ωB97M-V//r²SCAN+rVV10 with a CCSD(T) cluster correction run on amorphous SiO2 with an OH coverage of 4.1 nm⁻², etch step (*O)2SiF2 + HF(g) + NH3(g) → (*O)SiF3 + *OH + NH3(g) (HF breaking the Si-O back bond, with NH3 as the proton's relay), Si site with initial d(Si–F) = 1.58, 1.58 Å and d(Si–O) = 1.59, 1.61 Å, 1.45 nm² supercell (remark: r2SCAN+rVV10 missed its lab check on barriers; a barrierless path may exist; a higher saddle may lie on the way; one patch of a glass that a learned potential made; one site of one small amorphous model; the reference surface relaxed to a lower form; the saddle covers only a later part of the step; the surface is metastable, as it has a lower form) finished: forward activation energy, relative to the initial state (IS) = 0.80 eV, apparent activation barrier relative to the separated reactants = -0.90 eV
rev-vdW-DF2//r²SCAN+rVV10 run on Ge(110) with H termination away from the reaction site, reaction SnH3* + H* → SnH2* + H2(g) (elimination from an adsorbed fragment; the group's H leaves with the other site's H) at two bonded surface atoms (Ge-SnH3 and Ge-H), in-plane supercell area 1.36 nm² (remark: not checked against measurements) finished: activation barrier = 1.17 eV, activation energy of the reverse reaction starting from the adsorbed products = 0.43 eV